formula	case	theory	remark	result
amorphous In-Ga-O with In:Ga = 1:1	In atom (neighbours O at 2.05, 2.05, 2.05 and 2.07 Å; nearest metal Ga at 3.16 Å; 4.93 Å from the defect) at an O vacancy with one H 3.1 Å away (charge 0; as H on metal; the missing O was bonded to 1 In and 2 Ga; the metals nearest to the vacant site are Ga at 1.9 Å, Ga at 2.2 Å, In at 2.2 Å, Ga at 2.6 Å and Ga at 3.5 Å)	LAK on r2SCAN geometries	not checked against measurements; a learned potential made the glass; it may ionize in a larger cell; the isotropic part lacks core polarization; this form is never the stable one in HSE06	isotropic ¹¹⁵In hyperfine coupling 66.5 MHz; principal ¹¹⁵In hyperfine value (smallest in size) 65.9 MHz; principal ¹¹⁵In hyperfine value (middle in size) 66.1 MHz; principal ¹¹⁵In hyperfine value (largest in size) 67.4 MHz
amorphous In-Zn oxide (In:Zn = 5:1)	metal with the most spin at an O vacancy holding one H (charge 0; with one electron trapped on metals)	LAK on r2SCAN geometries	not checked against measurements; a learned potential made the glass; the isotropic part lacks core polarization; such forms are almost never the stable ones; most sites may ionize in a larger cell; some sites ionize in HSE06; some sites have a separate and much higher structure than the next lower charge's	isotropic ¹¹⁵In hyperfine coupling (mean over 7 sites where that is In) 2939 MHz; isotropic ¹¹⁵In hyperfine coupling (lowest of 7 sites where that is In) 1184 MHz; isotropic ¹¹⁵In hyperfine coupling (highest of 7 sites where that is In) 4354 MHz; scatter (1σ) of the isotropic ¹¹⁵In hyperfine coupling (over 7 sites where that is In) 1192 MHz
amorphous InGaZnO4 (cooled at 3 K/ps)	In atom (neighbours O at 2.09, 2.10, 2.11 and 2.18 Å; nearest metal In at 3.24 Å; 2.22 Å from the defect) with the most spin in its sphere at an O vacancy with one H 2.8 Å away (charge 0; as H on metal; the missing O was bonded to 1 Ga and 3 Zn; the metals nearest to the vacant site are Zn at 1.9 Å, In at 2.2 Å, Zn at 2.6 Å, Zn at 2.7 Å and Zn at 3.1 Å)	LAK on r2SCAN geometries	not checked against measurements; a learned potential made the glass; it may ionize in a larger cell; the isotropic part lacks core polarization; this form is never the stable one in HSE06	isotropic ¹¹⁵In hyperfine coupling 1599 MHz; principal ¹¹⁵In hyperfine value (smallest in size) 1551 MHz; principal ¹¹⁵In hyperfine value (middle in size) 1553 MHz; principal ¹¹⁵In hyperfine value (largest in size) 1693 MHz
amorphous In-Ga-Zn-O (In:Ga:Zn = 4:1:1)	In atom (neighbours O at 2.03, 2.08, 2.08 and 2.08 Å; nearest metal Zn at 3.02 Å; 2.51 Å from the defect) at an O vacancy with one H 4.0 Å away (charge 0; as H on metal; the missing O was bonded to 3 In and 1 Ga; the metals nearest to the vacant site are In at 1.8 Å, In at 1.9 Å, In at 2.5 Å, In at 3.3 Å and In at 3.4 Å)	HSE06 on r2SCAN geometries	not checked against measurements; a learned potential made the glass; it may ionize in a larger cell; this method's Ga and In couplings were 30 to 70% too small in two measured radicals; the isotropic part lacks core polarization; this form is never the stable one in HSE06	isotropic ¹¹⁵In hyperfine coupling 47.1 MHz; principal ¹¹⁵In hyperfine value (smallest in size) 45.0 MHz; principal ¹¹⁵In hyperfine value (middle in size) 46.3 MHz; principal ¹¹⁵In hyperfine value (largest in size) 50.1 MHz
amorphous In-Ga-Zn-O (In:Ga:Zn = 3:2:1)	In atom (neighbours O at 2.07, 2.12, 2.15 and 2.20 Å; nearest metal Ga at 2.94 Å; 1.98 Å from the defect) with the most spin in its sphere at an O vacancy with one H 2.8 Å away (charge 0; as H on metal; the missing O was bonded to 1 In, 1 Ga and 2 Zn; the metals nearest to the vacant site are Ga at 2.0 Å, In at 2.0 Å, Zn at 2.2 Å, Zn at 2.5 Å and In at 3.6 Å)	LAK on r2SCAN geometries	not checked against measurements; a learned potential made the glass; it may ionize in a larger cell; the isotropic part lacks core polarization; this form is never the stable one in HSE06	isotropic ¹¹⁵In hyperfine coupling 2007 MHz; principal ¹¹⁵In hyperfine value (smallest in size) 1946 MHz; principal ¹¹⁵In hyperfine value (middle in size) 1951 MHz; principal ¹¹⁵In hyperfine value (largest in size) 2125 MHz
amorphous In-Ga-Zn oxide (In:Ga:Zn = 2:3:1)	In atom (neighbours O at 2.05, 2.07, 2.18 and 2.29 Å; nearest metal Zn at 3.18 Å; 2.23 Å from the defect) with the most spin in its sphere at an O vacancy with one H 3.4 Å away (charge 0; as H on metal; the missing O was bonded to 2 In and 2 Ga; the metals nearest to the vacant site are In at 2.2 Å, In at 2.3 Å, Zn at 2.4 Å, In at 2.7 Å and Ga at 3.2 Å)	HSE06 on r2SCAN geometries	not checked against measurements; a learned potential made the glass; this method's Ga and In couplings were 30 to 70% too small in two measured radicals; the isotropic part lacks core polarization; this form is never the stable one in HSE06	isotropic ¹¹⁵In hyperfine coupling 2706 MHz; principal ¹¹⁵In hyperfine value (smallest in size) 2648 MHz; principal ¹¹⁵In hyperfine value (middle in size) 2651 MHz; principal ¹¹⁵In hyperfine value (largest in size) 2819 MHz